DFT results

amorphous TiO2, Pd on Ti's site, mean over sites by hybrid DFT (HSE06) (remark: this method failed its lab check; a learned potential made the glass) -> (2-/1-) CTL above the VBM 2.05 eV, (2-/1-) CTL below the CBM 2.19 eV, (3-/2-) CTL above the VBM 3.33 eV, (3-/2-) CTL below the CBM 0.91 eV, (4-/3-) CTL above the VBM 3.86 eV, (4-/3-) CTL below the CBM 0.38 eV
6H-SiC, B_C, Wyck. 2b, frac. coords. 1/3 2/3 0.04 by hybrid DFT (HSE06) -> (1-/0) CTL above the VBM 0.74 eV, (1-/0) CTL below the CBM 2.18 eV [experiment: SiC (6H, P63mc): defect level above the valence band = 700 meV (for B, acceptor), defect level above the valence band = 300 meV, or 0.3 eV (for B, acceptor)]
glassy SrTiO₃, Alᵢ, mean across sites by hybrid DFT (HSE06) (remark: this method failed its lab check; a learned potential made the glass; the carrier often lies away from the defect) -> (2+/3+) CTL above the VBM 3.52 eV, (2+/3+) CTL below the CBM 1.28 eV, (1+/2+) CTL above the VBM 3.73 eV, (1+/2+) CTL below the CBM 1.08 eV, (1+/3+) CTL above the VBM 3.62 eV, (1+/3+) CTL below the CBM 1.18 eV
Tl₂(IO₃)₃ (No. 2), Hᵢ by DD-RSH-CAM -> (1-/1+) CTL above the VBM 2.61 eV, (1-/1+) CTL below the CBM 1.23 eV
ordered Hf₀.₅Ti₀.₅O₂ (No. 2), Al_Hf by r2SCAN with HSE06 band edges -> (2+/3+) CTL above the VBM 0.07 eV
CuAu-I ordered InGaAs2 (P-4m2), In vacancy by hybrid DFT (HSE06) -> (1+/3+) CTL above the VBM 0.21 eV, (1+/3+) CTL below the CBM 0.49 eV
MgCdZn2Te4 (I-42m), Cd vacancy by hybrid DFT (HSE06) (remark: further charges may be stable) -> (0/2+) CTL above the VBM 0.22 eV, (0/2+) CTL below the CBM 2.02 eV
cubic InN, Nᵢ by hybrid DFT (HSE06) (remark: further charges may be stable) -> (1+/2+) CTL above the VBM 0.36 eV, (1+/2+) CTL below the CBM 0.11 eV
In4As3P (P-43m), As on In's site by hybrid DFT (HSE06) (remark: further charges may be stable) -> (1+/2+) CTL above the VBM 0.42 eV, (1+/2+) CTL below the CBM 0.24 eV
orthorhombic Ca₂Ge, B_Ge by hybrid DFT (HSE06) -> (1-/0) CTL above the VBM 0.33 eV, (1-/0) CTL below the CBM 0.41 eV
ordered GeTe₀.₅Se₀.₅ (No. 6), F_Se by hybrid DFT (HSE06) -> (1-/0) CTL above the VBM 0.00 eV, (1-/0) CTL below the CBM 0.20 eV
ordered CdSe₀.₈S₀.₂ (No. 156), V_Se, Wyck. 1b, frac. coords. 1/3 2/3 0.82 by hybrid DFT (HSE06) (remark: further charges may be stable) -> (0/2+) CTL above the VBM 0.87 eV, (0/2+) CTL below the CBM 0.70 eV
Ca2Ta2O7 (C2/m), Ni on Ta's site by r2SCAN with HSE06 band edges (remark: further charges may be stable) -> (1+/2+) CTL above the VBM 1.18 eV
β-Ga2O3 (C2/m), vacancy of O next to a vacancy of O by PBE0 -> (0/2+) CTL above the VBM 3.32 eV
Cu₂CdSnS₄ (No. 31), F_S, at (0, 0.32, 0.9), Wyckoff 2a by hybrid DFT (HSE06) -> (1-/1+) CTL above the VBM 0.97 eV, (1-/1+) CTL below the CBM 0.16 eV
Li₃AlN₂ (No. 206), Alᵢ by r2SCAN with HSE06 band edges (remark: further charges may be stable) -> (2+/3+) CTL above the VBM 3.26 eV, (2+/3+) CTL below the CBM 0.89 eV